Calculated properties

r2SCAN run on cubic NaLaRuH6 (F-43m, No. 216) finished: mean electron mass = 0.75 m_e
LDA+U run on monoclinic CuNb2O6 (C2/m, No. 12) (remark: not the ground state; doubtful) finished: mean electron mass = 2.77 m_e
BLYP run on trigonal NaCaSbCl6 (P312, No. 149) finished: mean electron mass = 1.40 m_e
BLYP run on tetragonal RbCdCl2Br (P4/mmm, No. 123) finished: mean electron mass = 0.19 m_e
rVV10 run on triclinic MnC18N5H16O4 (P-1, No. 2), uniaxially strained by +1.5% along [001] (remark: doubtful: the cell isn't fully relaxed) finished: mean electron mass = 3.06 m_e
LDA run on orthorhombic Pb2ZrTiO6 (Pmm2, No. 25), (001) in-plane biaxial strain of +1.5% (remark: doubtful) finished: mean electron mass = 1.03 m_e
r2SCAN+D3(BJ) run on rhombohedral Tl2O (R-3m, No. 166), ε = +1.5% along [11-20], all other strain components zero (remark: doubtful) finished: mean electron mass = 0.18 m_e
r2SCAN+rVV10 run on monoclinic GaBNP (C2/m, No. 12) finished: mean electron mass = 0.43 m_e
PBEsol+D3 run on Cs3SbO4 (Imm2) finished: mean electron mass = 0.40 m_e
r2SCAN run on orthorhombic ordered In0.5Ga0.5N (Pmc2_1, No. 26) finished: mean electron mass = 0.10 m_e
HSE06 run on InCl3, 2D slab, in the unit cell of InBr3 finished: mean electron mass = 0.70 m_e
v2-sregTM run on tetragonal C5H12S4 (I-4, No. 82) (remark: doubtful) finished: mean electron mass = 1.87 m_e
PBEsol run on trigonal HfSiC2 (P3m1, No. 156) (remark: doubtful) finished: mean electron mass = 0.73 m_e
r2SCAN run on trigonal BeCdHgSe3 (P3m1, No. 156), (0001) in-plane biaxial strain of +1% finished: mean electron mass = 0.09 m_e
r2SCAN run on tetragonal Nb9AsO25 (P4/n, No. 85), uniaxially strained by +3% along [110] (remark: doubtful) finished: mean electron mass = 1.14 m_e
r2SCAN run on theta-Al2O3 (C2/m) (remark: doubtful: the differences between the cells may be largely numerical noise or rounding) finished: mean electron mass = 0.39 m_e
r2SCAN+D3(BJ) run on C4H9NO2Se (P-1), -1% uniaxial strain along [010] (remark: doubtful) finished: mean electron mass = 2.11 m_e
rev-vdW-DF2 run on tetragonal TeI4 (I4_1/amd, No. 141), uniaxially strained by +2.25% along [001] finished: mean electron mass = 1.08 m_e
r2SCAN run on Ga3Al2N2P3 (Cm) finished: mean electron mass = 0.18 m_e
r2SCAN run on Li2HgSiSe3Te (P1), P1 order with 50% unlike pairs finished: mean electron mass = 0.19 m_e
r2SCAN run on NaLiTiTeO6 (R3) (remark: doubtful) finished: mean electron mass = 1.19 m_e
r2SCAN run on rhombohedral NiAg2Mn2O6 (R3, No. 146), external pressure of 6 GPa finished: mean electron mass = 1.22 m_e
r2SCAN run on Cd4SnTe5 (Imm2) finished: mean electron mass = 0.54 m_e
r2SCAN run on monoclinic SrSnP2O8 (C2/m, No. 12) finished: mean electron mass = 0.63 m_e
LDA run on monoclinic La2TaNbO8 (C2, No. 5) (remark: doubtful) finished: mean electron mass = 3.04 m_e
MS0 run on C2H6Hg2O6S2 (C2/c), at 1.5 GPa finished: mean electron mass = 0.65 m_e
PBEsol run on monoclinic CsGaSe3 (Cc, No. 9) finished: mean electron mass = 0.76 m_e
HSE06 run on trigonal AgGaS2 (P3m1, No. 156), uniaxially strained by -3% along [11-20] (remark: doubtful: the cells may differ in a second way, such as a distortion that only some of them made, so their differences needn't come from the stated change) finished: mean electron mass = 0.17 m_e
r2SCAN run on monoclinic BaCa4Te3Se2 (Cm, No. 8), (010) in-plane biaxial strain of +2.4% (remark: doubtful) finished: mean electron mass = 0.40 m_e
HSE06+D3 run on tetragonal HgI (I4/mmm, No. 139), external pressure of 1 GPa finished: mean electron mass = 0.19 m_e
HSE06 run on Cd5ZnSSe5 (P3m1), -3% biaxial strain in the (0001) plane finished: mean electron mass = 0.12 m_e
LDA run on cubic TiRuAl2 (F-43m, No. 216), (111) in-plane biaxial strain of +0.75% finished: mean electron mass = 0.39 m_e